1. reduced-density amorphous InGaZnO4 (ρ = 5.53 g cm⁻³), In atom (neighbours O at 2.06, 2.15, 2.20, 2.22, 2.23 and 2.23 Å; nearest metal Zn at 3.07 Å; 5.24 Å from the defect) at an O vacancy holding one H (charge 0; as H on metal; the missing O was bonded to 2 In and 1 Zn; nearest metals Zn at 1.9 Å, In at 2.2 Å, In at 2.2 Å, In at 3.2 Å and Zn at 3.2 Å): r2SCAN (remark: not checked against measurements; a learned potential made the glass; it may ionize in a larger cell; this method's Ga and In couplings were 30 to 70% too small in two measured radicals; the isotropic part lacks core polarization; this form is never the stable one in HSE06) Fermi contact term for ¹¹⁵In 61.0 MHz, smallest-magnitude principal value of the ¹¹⁵In hyperfine tensor 60.1 MHz, principal value of A(¹¹⁵In) with the second-largest magnitude 60.6 MHz, strongest principal hyperfine coupling to the indium-115 nucleus 62.3 MHz